DFT results

WMo3S8 in Cm, sheet, 1 layer
functional: PBE+D3(BJ)
calculated E_gap: 1.77 eV